Simulation summary

Q: What does PBE0-D3(BJ) on r²SCAN+rVV10 geometries give for one He atom in amorphous hydrogenated carbon (a-C:H) containing 36 at.% hydrogen (C96H54 model) (at one cell's bottleneck, in a ring of 26 C atoms, centred 1.47 Å from the nearest atom of the undisturbed glass, closest contact He to H 1.81 Å) (remark: not checked against measurements; the glass is a bond-switching model)?
A: The permeation activation energy EP (maximum along the most favorable pathway through the glass, measured from the free gas) is 0.51 eV and the migration barrier from the lowest-energy site to the highest saddle point on the most favorable path through the glass is 0.55 eV.

Q: What does r²SCAN+rVV10 give for one Xe atom in hydrogenated a-SiC containing 42 atom % H (Si40C44H60 supercell) (at one cell's bottleneck, in a ring of 14 Si and 11 C atoms, centred 1.14 Å from the nearest atom of the undisturbed glass, closest contact Xe to H 2.35 Å) (remark: not checked against measurements; the glass is a bond-switching model)?
A: The permeation activation energy EP (maximum along the most favorable pathway through the glass, measured from the free gas) is 4.42 eV, the migration barrier from the lowest-energy site to the highest saddle point on the most favorable path through the glass is 3.28 eV and the ZPE correction to the permeation barrier is 0.02 eV.

Task: estimate the PBE0-D3(BJ) on r²SCAN+rVV10 geometries result for one NH3 molecule in normal-density amorphous SiO2 generated by bond switching (at one cell's bottleneck, in a ring of 7 Si and 7 O atoms, centred 2.33 Å from the nearest atom of the undisturbed glass, closest contact H to O 1.99 Å) (remark: not checked against measurements; the glass is a bond-switching model).
Answer: permeation activation energy EP (maximum along the most favorable pathway through the glass, measured from the free gas) 0.55 eV and migration barrier from the lowest-energy site to the highest saddle point on the most favorable path through the glass 1.40 eV

Q: What does r²SCAN+rVV10 give for one H2 molecule in Nb2O5 (amorphous) (at one cell's bottleneck, in a ring of 6 Nb and 6 O atoms, centred 2.01 Å from the nearest atom of the undisturbed glass, closest contact H to O 2.27 Å) (remark: not checked against measurements; a learned potential made the glass; bonds of the glass change)?
A: The permeation activation energy EP (maximum along the most favorable pathway through the glass, measured from the free gas) is 0.18 eV, the migration barrier from the lowest-energy site to the highest saddle point on the most favorable path through the glass is 0.38 eV and the ZPE correction to the permeation barrier is 0.10 eV.

Q: What does r²SCAN+rVV10 give for one NO molecule in OSG (SiCOH) with a Si-CH2-Si to Si-O-Si ratio of 1:3 (Si32C16O48H32 cell) (at one cell's bottleneck, in a ring of 10 Si, 3 C and 7 O atoms, centred 1.62 Å from the nearest atom of the undisturbed glass, closest contact O to H 2.10 Å) (remark: not checked against measurements; the glass is a bond-switching model; the search can miss sites where the gas takes an electron or reacts)?
A: The permeation activation energy EP (maximum along the most favorable pathway through the glass, measured from the free gas) is 0.56 eV, the migration barrier from the lowest-energy site to the highest saddle point on the most favorable path through the glass is 0.91 eV and the ZPE correction to the permeation barrier is 0.05 eV.

Q: What does rev-vdW-DF2 on r²SCAN+rVV10 geometries give for one H2 molecule in ZrO2 (amorphous) (at one cell's bottleneck, centred 1.32 Å from the nearest atom of the undisturbed glass, closest contact H to O 1.65 Å) (remark: not checked against measurements; a learned potential made the glass; bonds of the glass change; for the intact gas, which may also react with the glass; the gas reacts beyond the saddle; a lower path may be missing)?
A: The permeation activation energy EP (maximum along the most favorable pathway through the glass, measured from the free gas) is 2.22 eV and the migration barrier from the lowest-energy site to the highest saddle point on the most favorable path through the glass is 2.08 eV.

Q: What does r²SCAN on r²SCAN+rVV10 geometries give for one Kr atom in amorphous Si3N4 (at one cell's bottleneck, in a ring of 5 Si and 5 N atoms, centred 1.04 Å from the nearest atom of the undisturbed glass, closest contact Kr to Si 2.20 Å) (remark: not checked against measurements; a learned potential made the glass; bonds of the glass change)?
A: The permeation activation energy EP (maximum along the most favorable pathway through the glass, measured from the free gas) is 9.36 eV and the migration barrier from the lowest-energy site to the highest saddle point on the most favorable path through the glass is 6.82 eV.

Task: estimate the r²SCAN on r²SCAN+rVV10 geometries result for one HF molecule in organosilicate glass (SiCOH) in porous form (methyl:Si = 2:3, cell formula Si27C18O45H54) (remark: not checked against measurements; the glass is a bond-switching model; in some cells the top is approximate, as no saddle converged, or a lower path may be missing, or one of the path's saddles is unconfirmed, so the barrier may be too low).
Answer: permeation energy barrier ΔE_perm (top of the easiest pathway through the glass, with the free gas as zero), median value for 5 cells -0.15 eV and overall diffusion barrier along the optimal minimum-energy path (MEP) through the glass, referenced to the lowest-energy site (5-cell median) 0.27 eV

Task: estimate the r²SCAN on r²SCAN+rVV10 geometries result for one CO2 molecule in amorphous SiCN:H dielectric whose H atomic fraction is 21% (represented by Si46N32C26H28) (at one cell's bottleneck, centred 1.41 Å from the nearest atom of the undisturbed glass, closest contact C to H 1.91 Å) (remark: not checked against measurements; the glass is a bond-switching model; for the intact gas, which may also react with the glass; the gas reacts beyond the saddle).
Answer: permeation activation energy EP (maximum along the most favorable pathway through the glass, measured from the free gas) 2.49 eV and migration barrier from the lowest-energy site to the highest saddle point on the most favorable path through the glass 1.63 eV

Task: estimate the r²SCAN on r²SCAN+rVV10 geometries result for one H2 molecule in non-crystalline SiOₓ of composition x = 1.75 (Si40O70 cell) (at one cell's bottleneck, in a ring of 8 Si and 7 O atoms, centred 2.58 Å from the nearest atom of the undisturbed glass, closest contact H to O 2.63 Å) (remark: not checked against measurements; the glass is a bond-switching model).
Answer: permeation activation energy EP (maximum along the most favorable pathway through the glass, measured from the free gas) 0.18 eV and migration barrier from the lowest-energy site to the highest saddle point on the most favorable path through the glass 0.23 eV

Q: What does r²SCAN+rVV10 give for one Ne atom in BPSG oxide with atomic ratios B/Si = 3/14 and P/Si = 2/14 (simulation cell Si28B6P4O75) (at one cell's bottleneck, in a ring of 4 Si, 1 B, 2 P and 7 O atoms, centred 2.02 Å from the nearest atom of the undisturbed glass, closest contact Ne to O 2.41 Å) (remark: not checked against measurements; the glass is a bond-switching model; the top is approximate, as no saddle converged)?
A: The permeation activation energy EP (maximum along the most favorable pathway through the glass, measured from the free gas) is 0.48 eV, the migration barrier from the lowest-energy site to the highest saddle point on the most favorable path through the glass is 0.63 eV and the ZPE correction to the permeation barrier is 0.03 eV.

Q: What does r²SCAN on r²SCAN+rVV10 geometries give for one N2 molecule in non-crystalline SiBCN with 8 atom % H (represented by Si28B24N54C8H10) (at one cell's bottleneck, in a ring of 3 Si, 2 B, 1 C and 4 N atoms, centred 1.17 Å from the nearest atom of the undisturbed glass, closest contact N to N 2.26 Å) (remark: not checked against measurements; the glass is a bond-switching model; for the intact gas, which may also react with the glass; counted from a lower form of the glass)?
A: The permeation activation energy EP (maximum along the most favorable pathway through the glass, measured from the free gas) is 4.43 eV and the migration barrier from the lowest-energy site to the highest saddle point on the most favorable path through the glass is 4.32 eV.

Q: What does r²SCAN+rVV10 give for one CH4 molecule in Si4O5N2 (amorphous) (at one cell's bottleneck, in a ring of 8 Si, 3 N and 5 O atoms, centred 1.9 Å from the nearest atom of the undisturbed glass, closest contact H to O 2.10 Å) (remark: not checked against measurements; a learned potential made the glass)?
A: The permeation activation energy EP (maximum along the most favorable pathway through the glass, measured from the free gas) is 1.61 eV, the migration barrier from the lowest-energy site to the highest saddle point on the most favorable path through the glass is 1.71 eV and the ZPE correction to the permeation barrier is 0.14 eV.

Q: What does r²SCAN on r²SCAN+rVV10 geometries give for one N2 molecule in phosphosilicate glass (PSG) with P:Si = 1:8 (Si32P4O74 model) (remark: not checked against measurements; the glass is a bond-switching model)?
A: The permeation energy barrier ΔE_perm (top of the easiest pathway through the glass, with the free gas as zero), median value for 5 cells is 1.07 eV and the overall diffusion barrier along the optimal minimum-energy path (MEP) through the glass, referenced to the lowest-energy site (5-cell median) is 1.13 eV.

Q: What does PBE0-D3(BJ) on r²SCAN+rVV10 geometries give for one H2 molecule in amorphous SiOC (9 at.% C, no H, modeled as Si42C10O64) (remark: not checked against measurements; the glass is a bond-switching model)?
A: The permeation energy barrier ΔE_perm (top of the easiest pathway through the glass, with the free gas as zero), median value for 5 cells is 0.09 eV and the overall diffusion barrier along the optimal minimum-energy path (MEP) through the glass, referenced to the lowest-energy site (5-cell median) is 0.24 eV.

Task: estimate the PBE0-D3(BJ) on r²SCAN+rVV10 geometries result for one triplet O2 molecule in amorphous Al2SiO5 (at one cell's bottleneck, in a ring of 2 Al, 3 Si and 5 O atoms, centred 1.64 Å from the nearest atom of the undisturbed glass, closest contact O to Al 2.01 Å) (remark: not checked against measurements; a learned potential made the glass; the search can miss sites where the gas takes an electron or reacts).
Answer: permeation activation energy EP (maximum along the most favorable pathway through the glass, measured from the free gas) 2.97 eV and migration barrier from the lowest-energy site to the highest saddle point on the most favorable path through the glass 2.28 eV

Task: estimate the rev-vdW-DF2 on r²SCAN+rVV10 geometries result for one H2O molecule in OSG network (SiCOH) of composition Si30C10O55H30 with a third as many CH3 groups as silicon atoms (at one cell's bottleneck, centred 1.86 Å from the nearest atom of the undisturbed glass, closest contact H to O 1.91 Å) (remark: not checked against measurements; the glass is a bond-switching model).
Answer: permeation activation energy EP (maximum along the most favorable pathway through the glass, measured from the free gas) -0.12 eV and migration barrier from the lowest-energy site to the highest saddle point on the most favorable path through the glass 0.39 eV

Task: estimate the rev-vdW-DF2 on r²SCAN+rVV10 geometries result for one Ne atom in Al2O3 (amorphous) (at one cell's bottleneck, in a ring of 6 Al and 6 O atoms, centred 0.68 Å from the nearest atom of the undisturbed glass, closest contact Ne to O 2.17 Å) (remark: not checked against measurements; a learned potential made the glass; bonds of the glass change).
Answer: permeation activation energy EP (maximum along the most favorable pathway through the glass, measured from the free gas) 3.48 eV and migration barrier from the lowest-energy site to the highest saddle point on the most favorable path through the glass 3.15 eV

Q: What does PBE0-D3(BJ) on r²SCAN+rVV10 geometries give for one Ar atom in amorphous SiO2 containing one OH for every six silicon atoms (simulated as Si36O75H6) (at one cell's bottleneck, in a ring of 7 Si and 7 O atoms, centred 2.17 Å from the nearest atom of the undisturbed glass, closest contact Ar to O 2.69 Å) (remark: not checked against measurements; the glass is a bond-switching model)?
A: The permeation activation energy EP (maximum along the most favorable pathway through the glass, measured from the free gas) is 1.01 eV and the migration barrier from the lowest-energy site to the highest saddle point on the most favorable path through the glass is 1.27 eV.

Q: What does PBE0-D3(BJ) on r²SCAN+rVV10 geometries give for one NH3 molecule in threefold-coordinated (sp²) amorphous BN (at one cell's bottleneck, in a ring of 8 B and 8 N atoms, centred 1.71 Å from the nearest atom of the undisturbed glass, closest contact H to B 1.95 Å) (remark: not checked against measurements; the glass is a bond-switching model; for the intact gas, which may also react with the glass; a lower path may be missing)?
A: The permeation activation energy EP (maximum along the most favorable pathway through the glass, measured from the free gas) is 2.34 eV and the migration barrier from the lowest-energy site to the highest saddle point on the most favorable path through the glass is 5.44 eV.

Task: estimate the r²SCAN on r²SCAN+rVV10 geometries result for one H2 molecule in HfO2 (amorphous) (at one cell's bottleneck, in a ring of 4 Hf and 4 O atoms, centred 1.28 Å from the nearest atom of the undisturbed glass, closest contact H to O 1.48 Å) (remark: not checked against measurements; a learned potential made the glass; bonds of the glass change; for the intact gas, which may also react with the glass).
Answer: permeation activation energy EP (maximum along the most favorable pathway through the glass, measured from the free gas) 2.62 eV and migration barrier from the lowest-energy site to the highest saddle point on the most favorable path through the glass 2.11 eV

Q: What does rev-vdW-DF2 on r²SCAN+rVV10 geometries give for one N2 molecule in hydrogenated amorphous silicon carbonitride (SiCN:H) with 39% H (modelled as Si36N22C28H54) (at one cell's bottleneck, in a ring of 12 Si, 5 C and 7 N atoms, centred 1.42 Å from the nearest atom of the undisturbed glass, closest contact N to H 2.06 Å) (remark: not checked against measurements; the glass is a bond-switching model)?
A: The permeation activation energy EP (maximum along the most favorable pathway through the glass, measured from the free gas) is 1.51 eV and the migration barrier from the lowest-energy site to the highest saddle point on the most favorable path through the glass is 1.82 eV.

Task: estimate the rev-vdW-DF2 on r²SCAN+rVV10 geometries result for one NH3 molecule in organosilicate glass (SiCOH) with CH3/Si = 1 (Si22C22O33H66 model) (at one cell's bottleneck, centred 1.5 Å from the nearest atom of the undisturbed glass, closest contact H to H 2.00 Å) (remark: not checked against measurements; the glass is a bond-switching model; one of the path's saddles is unconfirmed, so the barrier may be too low).
Answer: permeation activation energy EP (maximum along the most favorable pathway through the glass, measured from the free gas) 0.38 eV and migration barrier from the lowest-energy site to the highest saddle point on the most favorable path through the glass 0.73 eV

Q: What does r²SCAN on r²SCAN+rVV10 geometries give for one H2 molecule in amorphous MgSiO3 (at one cell's bottleneck, in a ring of 4 Mg, 1 Si and 5 O atoms, centred 1.81 Å from the nearest atom of the undisturbed glass, closest contact H to O 1.87 Å) (remark: not checked against measurements; a learned potential made the glass; bonds of the glass change; counted from a lower form of the glass)?
A: The permeation activation energy EP (maximum along the most favorable pathway through the glass, measured from the free gas) is 1.04 eV and the migration barrier from the lowest-energy site to the highest saddle point on the most favorable path through the glass is 1.08 eV.